Simulation summary

Crystal	Symmetry	System	Method	Remark	Binding energy to the dislocation (positive = attractive) for a mid-gap Fermi level, charge state -1 at the core and 0 in the bulk [eV]	Binding energy to the dislocation in charge state +1 (positive = attractive) [eV]	Binding energy to the dislocation in charge state -1 (positive = attractive) [eV]
Si	#227	N interstitial at the Lomer dislocation, Burgers vector 1/2⟨110⟩, line along ⟨110⟩, glide plane (001), core structure: 5/7 ring, one defect per 15.4 Å of line	HSE06 on r²SCAN geometries	the same calculation in r2SCAN missed its lab check; the crystal between the cell's cores is strongly sheared	1.79	1.79	2.09